{"formula": "Ba2PtAl", "sg": "R3m", "xc": "HSE06", "calculated band gap [eV]": 0.00}
{"formula": "Nb3VSe10", "sg": "Pm", "xc": "r²SCAN+D3(BJ)", "remark": "doubtful: the gap is so narrow that the bands may be crossed or inverted", "calculated band gap [eV]": 0.02}
{"formula": "NiGe2P3", "sg": "Cm", "xc": "PBEsol", "formation energy [eV/atom]": -0.16}
{"formula": "LiAuBi2Se4", "sg": "P2/m", "case": "on the lattice of LiAgBi2Se4", "xc": "r2SCAN", "mean distance to the nearest neighbour [Å]": 2.875, "mean distance from the Au site to its 6 nearest neighbours [Å]": 2.846}
{"formula": "CdMnSi", "sg": "P4/nmm", "case": "in the unit cell of MgMnSi", "xc": "r2SCAN", "magnetic moment [μB/atom]": 0.82}
{"formula": "VGaGe", "sg": "P3112", "xc": "MS1", "density of states within about 0.2 eV of the Fermi level [states/eV per atom]": 0.557}
{"formula": "CrPd2Ag", "sg": "P4/mmm", "case": "at 4 GPa", "xc": "r2SCAN", "density of states within about 0.2 eV of the Fermi level [states/eV per atom]": 0.635, "mean Fermi velocity [10⁵ m/s]": 4.239, "spin polarisation near the Fermi level [%]": 61.13, "largest spin moment on one atom [μB]": 3.640, "orbital moment of the most magnetic element [μB]": 0.013}
{"formula": "La6Co2Pt", "sg": "P-31m", "xc": "PBEsol", "lowest optical phonon at the zone centre (negative if imaginary) [cm⁻¹]": 34.96}
{"formula": "plattnerite (PbO2)", "case": "(110) biaxial strain, ε = -0.5%", "xc": "r2SCAN", "energy relative to the unstrained cell [meV/atom]": 1.028, "mean in-plane stress, positive in tension [GPa]": -1.959}
{"formula": "Ga5Al3Te3Se5", "sg": "P3m1", "case": "+3.6% [11-20]/[1-100] shear strain", "xc": "HSE06+D3(BJ)", "calculated band gap [eV]": 0.95}
{"formula": "NaFe2Sb2", "sg": "I4/mmm", "case": "+1.6% [100] uniaxial strain, lateral dimensions fixed", "xc": "PBEsol", "density of states within about 0.2 eV of the Fermi level [states/eV per atom]": 0.486, "spin polarisation near the Fermi level [%]": 4.85, "largest spin moment on one atom [μB]": 2.053, "energy relative to the unstrained cell [meV/atom]": 0.811, "uniaxial stress, positive in tension [GPa]": 1.069}
{"formula": "GeP2", "sg": "Pa-3", "xc": "PBEsol", "Poisson's ratio (Hill average)": 0.255, "longitudinal speed of sound in a polycrystal [km/s]": 6.059, "transverse speed of sound in a polycrystal [km/s]": 3.475, "elastic Debye temperature [K]": 443.4}
{"formula": "FeMn3Ni3", "sg": "R3m", "case": "-0.8% uniaxial strain along [0001]", "xc": "PBEsol", "volume [Å³/atom]": 10.2}
{"formula": "Ta3Nb2C5", "sg": "Immm", "case": "(010) biaxial strain, ε = +2.25%", "xc": "r²SCAN-L", "density of states within about 0.2 eV of the Fermi level [states/eV per atom]": 0.363}
{"formula": "Cr6AlP", "sg": "Pm-3", "xc": "HSEsol", "Poisson's ratio (Hill average)": 0.251, "longitudinal speed of sound in a polycrystal [km/s]": 8.528, "transverse speed of sound in a polycrystal [km/s]": 4.914, "elastic Debye temperature [K]": 734.1}
{"formula": "In2H2FBr3", "sg": "P3m1", "xc": "MVS", "electron effective mass [m_e]": 0.90}
{"formula": "AgIrS2", "sg": "P-3m1", "xc": "HSE06", "volume [Å³/atom]": 17.6}
{"formula": "In2AlPAs2", "sg": "P3m1", "case": "at 6 GPa", "xc": "SCAN", "remark": "doubtful", "electron effective mass [m_e]": 0.09}
{"formula": "ZnWSe4", "sg": "Cc", "xc": "PBEsol", "volume [Å³/atom]": 22.4}
{"formula": "MgHf3N4", "sg": "Pm-3m", "xc": "HSE06", "volume [Å³/atom]": 11.3}
{"formula": "ZrTaC2", "sg": "P-3m1", "xc": "PET-OMat-S (machine-learned potential)", "elastic constant C44 [GPa]": 198.9, "Poisson's ratio (Hill average)": 0.218, "longitudinal speed of sound in a polycrystal [km/s]": 6.996, "transverse speed of sound in a polycrystal [km/s]": 4.200, "elastic Debye temperature [K]": 602.9}
{"formula": "AgAlPbO4", "sg": "I-4", "xc": "HLE17", "density of states within about 0.4 eV of the Fermi level [states/eV per atom]": 0.272}
{"formula": "BaMg2Si2O7", "sg": "C2/c", "case": "(001) biaxial strain, ε = +1.5%", "xc": "DSH", "calculated band gap [eV]": 8.59}
{"formula": "Au4Ni2Li3", "sg": "C2/m", "xc": "PBEsol", "volume [Å³/atom]": 14.0}